formula, symmetry, measured, functional, result
PaOBr, P2/m, -, r²SCAN+rVV10 shifted to the HSE06 gap, refractive index at 589 nm (nearly perpendicular to the ab plane) 1.62; refractive index at 589 nm (at 9° from a) 2.46; refractive index at 589 nm (along b) 3.94
AgIrF7, Pnma, -, r²SCAN shifted to the HSE06 gap, refractive index at 589 nm 2.97
AgBrCl6, "P-1, #2", -, r²SCAN+rVV10 shifted to the HSE06 gap, refractive index at 589 nm 2.48
CuFr2Cl5, "I4mm, #107", -, r²SCAN+rVV10 shifted to the HSE06 gap, refractive index at 589 nm 0.45
RhAgF6, "P21/c, #14", -, r²SCAN shifted to the HSE06 gap, refractive index at 589 nm 1.47
C30H38N6O2, "P-1, #2", -, r²SCAN+rVV10 shifted to the HSE06 gap, refractive index at 589 nm 1.24
K3NaTc2O8, C2/m, -, r²SCAN shifted to the HSE06 gap, refractive index at 589 nm 1.26; direct absorption at 589 nm 2.2 per μm
iron dichloride (FeCl2), "C2/m, #12", "FeCl2 (lawrencite, R-3m): refractive index = 1.567 (at 589 nm, in the basal plane)", r²SCAN+U+rVV10 shifted to the HSE06 gap, refractive index at 589 nm (nearly perpendicular to the ab plane) 1.88; refractive index at 589 nm (at 6° from a) 1.95; refractive index at 589 nm (along b) 1.97
Re4O9Cl8, "P-1, #2", -, r²SCAN+rVV10 shifted to the HSE06 gap, refractive index at 589 nm 1.79
Ra2PuAmO6, Fm-3m, -, r²SCAN shifted to the HSE06 gap, refractive index at 589 nm 1.34
CoNaCl4, "P-1, #2", -, r²SCAN+U shifted to the HSE06 gap, refractive index at 589 nm (at 20° from b) 2.04; refractive index at 589 nm (at 41° from a) 2.17; refractive index at 589 nm (at 29° from c) 2.38
IrMgBa3O6, "R-3c, #167", -, r²SCAN shifted to the HSE06 gap, refractive index at 589 nm 1.32